Computed values

amorphous multicomponent oxide with In, Ga and Zn cations in a mole ratio of 2:3:1, O atom (bonded to 2 In and 1 Ga; 2.90 Å from the defect) at interstitial H (charge +1; as a hydroxyl; nearest metals Ga at 2.3 Å, In at 2.6 Å, In at 2.7 Å, In at 2.9 Å and In at 2.9 Å) by HSE06 on r2SCAN geometries (remark: such values missed their lab check; a learned potential made the glass) => ¹⁷O C_Q 5.32 MHz
amorphous InGaZnO4 (cooled at 3 K/ps), O atom (bonded to 2 In and 1 Ga at 1.83 to 2.07 Å), defect-free, quenched sample 6 by r2SCAN (remark: such values missed their lab check; a learned potential made the glass) => ¹⁷O C_Q 5.45 MHz, η_Q 0.28
amorphous GaZnO_x (Ga/Zn = 1/5), O atom (bonded to 1 Ga and 2 Zn at 1.85 to 1.98 Å), no defects, quench #6 by HSE06 on r2SCAN geometries (remark: such values missed their lab check; a learned potential made the glass) => ¹⁷O C_Q 4.27 MHz
amorphous Ga-Zn oxide (Ga:Zn = 1:2), O atom (bonded to 1 Ga and 3 Zn; to 1 Ga and 2 Zn without the defect; 3.91 Å from the defect) at an O vacancy (charge +2; the missing O was bonded to 1 Ga and 2 Zn; nearest metals Zn at 1.9 Å, Ga at 2.2 Å, Zn at 2.6 Å, Ga at 3.2 Å and Ga at 3.9 Å) by r2SCAN (remark: such values missed their lab check; a learned potential made the glass; includes a lasting rearrangement of the glass) => ¹⁷O C_Q -2.95 MHz, η_Q 0.34
amorphous InZnO_x (In/Zn = 1/5), O atom (bonded to 4 Zn; 2.98 Å from the defect) at an O vacancy holding one H (charge -1; as H on metal; the missing O was bonded to 2 In and 1 Zn; nearest metals In at 1.7 Å, Zn at 1.8 Å, In at 2.6 Å, Zn at 2.8 Å and In at 3.0 Å) by HSE06 on r2SCAN geometries (remark: such values missed their lab check; a learned potential made the glass; it may ionize in a larger cell; metals trap two of the electrons, and in HSE06 such forms are almost never as stable as charge +1) => ¹⁷O C_Q 2.75 MHz
a-In2O3, O atom (bonded to 3 In; 2.57 Å from the defect) at interstitial H (charge -1; as H on metal; nearest metals In at 1.9 Å, In at 2.0 Å, In at 2.8 Å, In at 3.0 Å and In at 3.3 Å) by LAK on r2SCAN geometries (remark: such values missed their lab check; a learned potential made the glass; usually not the lowest form at this charge) => ¹⁷O C_Q 3.56 MHz
amorphous InGaO_x (In/Ga = 1/2), O atom (bonded to 3 Ga; 3.21 Å from the defect) at an O vacancy holding two H (charge +2; as one H on metal and a hydroxyl; the missing O was bonded to 2 In and 1 Ga; nearest metals Ga at 1.9 Å, In at 2.7 Å, Ga at 3.0 Å, Ga at 3.2 Å and In at 3.4 Å) by HSE06 on r2SCAN geometries (remark: such values missed their lab check; a learned potential made the glass) => ¹⁷O C_Q 6.36 MHz
amorphous multicomponent oxide with In, Ga and Zn cations in a mole ratio of 3:2:1, O atom (bonded to 3 In and 1 Ga at 1.93 to 2.27 Å), no defects, quench #4 by HSE06 on r2SCAN geometries (remark: such values missed their lab check; a learned potential made the glass) => ¹⁷O C_Q 1.39 MHz
amorphous GaZnO_x (Ga/Zn = 1/1), O atom (bonded to 2 Ga and 2 Zn; 3.36 Å from the defect) at an O vacancy holding one H (charge +1; as H on metal; the missing O was bonded to 1 Ga and 2 Zn; nearest metals Zn at 1.7 Å, Zn at 2.0 Å, Ga at 2.9 Å, Ga at 3.0 Å and Ga at 3.4 Å) by LAK on r2SCAN geometries (remark: such values missed their lab check; a learned potential made the glass) => ¹⁷O C_Q 2.56 MHz
amorphous InGaO_x (In/Ga = 1/5), O atom (bonded to 1 In and 2 Ga; 4.00 Å from the defect) at an O vacancy (charge +2; the missing O was bonded to 4 Ga; nearest metals Ga at 2.2 Å, Ga at 2.3 Å, Ga at 3.1 Å, Ga at 3.1 Å and Ga at 3.1 Å) by HSE06 on r2SCAN geometries (remark: such values missed their lab check; a learned potential made the glass; includes a lasting rearrangement of the glass) => ¹⁷O C_Q 6.61 MHz
amorphous multicomponent oxide with In, Ga and Zn cations in a mole ratio of 3:1:1, O atom (bonded to 2 In and 1 Ga; 3.82 Å from the defect) at interstitial H (charge -1; as a hydroxyl; nearest metals Zn at 2.3 Å, In at 2.5 Å, Zn at 2.5 Å, In at 2.7 Å and In at 3.0 Å) by HSE06 on r2SCAN geometries (remark: such values missed their lab check; a learned potential made the glass; metals trap two of the electrons, and in HSE06 such forms are almost never as stable as charge +1) => ¹⁷O C_Q 5.79 MHz
amorphous multicomponent oxide with In, Ga and Zn cations in a mole ratio of 2:1:3, O atom (bonded to 2 In and 1 Zn; 3.43 Å from the defect) at an O vacancy holding two H (charge 0; as two H on metals; the missing O was bonded to 1 Ga and 3 Zn; nearest metals Zn at 1.9 Å, Zn at 2.0 Å, Zn at 2.5 Å, Ga at 3.2 Å and Zn at 3.3 Å) by HSE06 on r2SCAN geometries (remark: such values missed their lab check; a learned potential made the glass) => ¹⁷O C_Q -4.25 MHz
amorphous multicomponent oxide with In, Ga and Zn cations in a mole ratio of 5:1:3, O atom (bonded to 2 In and 1 Ga; 3.39 Å from the defect) at an O vacancy with one H 2.5 Å away (charge -1; as H on metal; the missing O was bonded to 3 In and 1 Zn; the metals nearest to the vacant site are In at 1.6 Å, In at 1.8 Å, Zn at 2.7 Å, In at 2.7 Å and In at 3.3 Å) by r2SCAN (remark: such values missed their lab check; a learned potential made the glass; metals trap two of the electrons, and in HSE06 such forms are almost never as stable as charge +1) => ¹⁷O C_Q 4.26 MHz, η_Q 0.84
amorphous Ga-Zn oxide (Ga:Zn = 5:1), O atom (bonded to 1 Ga and 2 Zn; 2.98 Å from the defect) at an O vacancy with one H 2.9 Å away (charge -1; as H on metal; the missing O was bonded to 3 Ga; the metals nearest to the vacant site are Ga at 1.6 Å, Ga at 1.6 Å, Ga at 2.1 Å, Ga at 3.4 Å and Ga at 3.4 Å) by r2SCAN (remark: such values missed their lab check; a learned potential made the glass; metals trap two of the electrons) => ¹⁷O C_Q 5.20 MHz, η_Q 0.49
a-Ga2O3, O atom (bonded to 3 Ga; 3.77 Å from the defect) at interstitial H (charge -1; as H on metal; nearest metals Ga at 1.6 Å, Ga at 2.3 Å, Ga at 3.0 Å, Ga at 3.1 Å and Ga at 3.2 Å) by LAK on r2SCAN geometries (remark: such values missed their lab check; a learned potential made the glass; usually not the lowest form at this charge) => ¹⁷O C_Q 5.29 MHz
amorphous multicomponent oxide with In, Ga and Zn cations in a mole ratio of 1:4:1, O atom (bonded to 1 In and 2 Ga; 2.81 Å from the defect) at an O vacancy (charge 0; the missing O was bonded to 3 Ga; nearest metals Ga at 1.5 Å, Ga at 1.6 Å, Ga at 2.6 Å, Ga at 3.5 Å and Zn at 3.5 Å) by HSE06 on r2SCAN geometries (remark: such values missed their lab check; a learned potential made the glass) => ¹⁷O C_Q 5.43 MHz
amorphous multicomponent oxide with In, Ga and Zn cations in a mole ratio of 4:1:1, O atom (bonded to 4 In at 2.15 to 2.47 Å), no defects, quench #6 by r2SCAN (remark: such values missed their lab check; a learned potential made the glass) => ¹⁷O C_Q -2.11 MHz, η_Q 0.23
amorphous multicomponent oxide with In, Ga and Zn cations in a mole ratio of 1:2:1, O atom (bonded to 3 In and 1 Ga; 3.51 Å from the defect) at interstitial H (charge -1; as a hydroxyl; nearest metals Zn at 2.5 Å, Ga at 2.5 Å, Ga at 2.6 Å, Zn at 2.9 Å and Ga at 3.1 Å) by LAK on r2SCAN geometries (remark: such values missed their lab check; a learned potential made the glass; it may ionize in a larger cell; metals trap two of the electrons, and in HSE06 such forms are almost never as stable as charge +1; includes a lasting rearrangement of the glass) => ¹⁷O C_Q 3.22 MHz
amorphous InGaO_x (In/Ga = 2/1), O atom (bonded to 3 In and 1 Ga; 2.43 Å from the defect) at an O vacancy holding one H (charge -1; as H on metal; the missing O was bonded to 2 In and 1 Ga; nearest metals Ga at 1.5 Å, In at 2.0 Å, In at 2.6 Å, In at 3.2 Å and Ga at 3.2 Å) by HSE06 on r2SCAN geometries (remark: such values missed their lab check; a learned potential made the glass; it may ionize in a larger cell; metals trap two of the electrons, and in HSE06 such forms are almost never as stable as charge +1) => ¹⁷O C_Q 2.38 MHz
amorphous GaZnO_x (Ga/Zn = 2/1), O atom (bonded to 3 Ga at 1.82 to 2.00 Å), no defects, quench #4 by r2SCAN (remark: such values missed their lab check; a learned potential made the glass) => ¹⁷O C_Q -4.30 MHz, η_Q 0.89
amorphous InZnO_x (In/Zn = 5/1), O atom (bonded to 4 In; 3.13 Å from the defect) at an O vacancy holding one H (charge +1; as H on metal; the missing O was bonded to 3 In and 1 Zn; nearest metals In at 2.1 Å, In at 2.2 Å, In at 2.6 Å, Zn at 3.3 Å and In at 3.4 Å) by HSE06 on r2SCAN geometries (remark: such values missed their lab check; a learned potential made the glass) => ¹⁷O C_Q 3.76 MHz
amorphous multicomponent oxide with In, Ga and Zn cations in a mole ratio of 2:1:2, O atom (bonded to 1 In and 3 Zn at 1.93 to 2.23 Å), no defects, quench #7 by r2SCAN (remark: such values missed their lab check; a learned potential made the glass) => ¹⁷O C_Q -1.69 MHz, η_Q 0.63
amorphous In-Zn oxide (In:Zn = 1:2), O atom (bonded to 2 In and 2 Zn; 3.01 Å from the defect) at an O vacancy (charge +2; the missing O was bonded to 2 In and 2 Zn; nearest metals Zn at 2.2 Å, In at 2.5 Å, In at 2.6 Å, Zn at 2.7 Å and Zn at 3.1 Å) by LAK on r2SCAN geometries (remark: such values missed their lab check; a learned potential made the glass; the sign means little, as η is near 1) => ¹⁷O C_Q -3.39 MHz
amorphous In-Ga-Zn oxide (In:Ga:Zn = 10:1:1), O atom (bonded to 2 In and 1 Ga; 3.43 Å from the defect) at an O vacancy holding one H (charge -1; as H on metal; the missing O was bonded to 2 In and 1 Ga; nearest metals In at 1.6 Å, In at 2.1 Å, Ga at 2.4 Å, Zn at 3.6 Å and In at 3.9 Å) by HSE06 on r2SCAN geometries (remark: such values missed their lab check; a learned potential made the glass; it may ionize in a larger cell; metals trap two of the electrons, and in HSE06 such forms are almost never as stable as charge +1) => ¹⁷O C_Q 4.91 MHz